DFT results

We ran r2SCAN on Al6FeGe2 (space group P-62m) and found that its states at the Fermi level per eV per atom of its element (Fe 3d) is 0.33, its states at the Fermi level per eV per atom of its element (Al 3p) is 0.099, its states at the Fermi level per eV per atom of its element (Ge 4s) is 0.009 and its states at the Fermi level per eV per atom of its element (Ge 4p) is 0.15.
When Ti2GaAl3 (space group Cmmm) is calculated with r2SCAN, the states at the Fermi level per eV per atom of its element (Ti 3d) is 0.86, the states at the Fermi level per eV per atom of its element (Ga 4s) is 0.029, the states at the Fermi level per eV per atom of its element (Ga 4p) is 0.13 and the states at the Fermi level per eV per atom of its element (Al 3p) is 0.12.